Formula  Space group  System  Theory  Remark  Result  measured
AgTiS2  #160  at the lattice parameters of AgZrS2  revPBE  -  net magnetic moment μ 0.24 Bohr magnetons per atom  -
SnS2  -  isolated sheet, uniaxially strained by +1% along a shortest lattice vector  DFT (PBEsol)  without LO-TO splitting  ω_max(Γ) 354 1/cm  -
WMoO6  P21  +2% uniaxial strain along [100]  DFT (PBEsol)  -  maximum first-shell bond length around oxygen 2.016 angstrom; average strain perpendicular to the loading direction -0.702 %  -
Zn3S2Se  #156  -  DFT (PBEsol)  -  orientationally averaged effective hole mass (harmonic average) 0.315 mₑ  -
ordered Ga0.5Al0.5As0.5Sb0.5  #25  -  DFT-LDA  -  average volume per atom 25.0 Å³ per atom  -
ZrVGe4  #22  -  SevenNet-0 (machine-learned potential)  -  formation energy per atom -0.35 eV atom⁻¹  -
face-centered cubic Nb  -  -  DFT (PBE)  -  volumetric mass density 8.256 g cm⁻³; mean distance to the closest neighbouring atom 2.979 angstrom; lattice parameter along the a axis 4.212 angstrom; mean bond length between the Nb site and its 12 nearest neighbours 2.979 angstrom  Nb (cubic, Im-3m): density 8.57 g/cm³ (298 K)
wurtzite ZnSe  -  -  DFT (PBE)  -  elastic stiffness coefficient c33 111.7 GPa; elastic stiffness coefficient c44 22.61 GPa; Voigt-Reuss-Hill Poisson ratio ν_VRH 0.296; longitudinal sound velocity vl (polycrystalline) 4.274 km s⁻¹; transverse sound velocity vt of the polycrystalline aggregate 2.303 km s⁻¹; θD from the mean sound velocity 266.6 K  ZnSe (F-43m): Poisson's ratio 0.29, longitudinal speed of sound 4.27 km/s (298 K), transverse speed of sound 2.46 km/s, Debye temperature 270 K (calorimetric, T to 0 limit, from fit to heat capacity data)